Computed values

An O atom (neighbours Zn at 1.98 Å (which has 4 O), Zn at 2.10 Å (4 O), In at 2.20 Å (6 O), In at 2.31 Å (5 O)) in a-InZnO (In:Zn = 1:1) (defect-free, quenched sample 5, 1 eV broadening, energy scale calibrated to ZnO's measured peak) was studied in r2SCAN with half a core hole (remark: such values missed their lab check; a learned potential made the glass), where its O K-edge absorption onset at a cross section of 0.25 Mb equals 531.45 eV, its absorption-weighted mean photon energy ⟨E⟩ at the O K edge from 528 to 548 eV equals 538.25 eV, its O K-edge XAS peak position (1st of 3 peaks) equals 533.6 eV, its O K-edge NEXAFS peak energy (2nd peak out of 3) equals 538.2 eV and its energy position of peak 3 of 3 in the O K-edge absorption spectrum equals 546.5 eV.
Within LAK with a full core hole on r2SCAN geometries, an O atom (neighbours Zn at 1.89 Å (which has 4 O), Zn at 1.90 Å (4 O), In at 2.19 Å (5 O); 3.12 Å from the defect) at an O vacancy (charge 0; the missing O was bonded to 2 In and 2 Zn; nearest metals Zn at 1.5 Å, Zn at 1.6 Å, In at 2.3 Å, In at 2.6 Å and Zn at 2.9 Å) in a-InZnO (In:Zn = 1:2) (1 eV broadening, energy scale calibrated to ZnO's measured peak) (remark: such values missed their lab check; a learned potential made the glass) is found to have an O K-edge absorption onset at a cross section of 0.25 Mb of 531.14 eV, an absorption-weighted mean photon energy ⟨E⟩ at the O K edge from 528 to 548 eV of 538.32 eV, an O K-edge XAS peak position (1st of 3 peaks) of 532.8 eV, an O K-edge NEXAFS peak energy (2nd peak out of 3) of 537.8 eV and an energy position of peak 3 of 3 in the O K-edge absorption spectrum of 543.2 eV.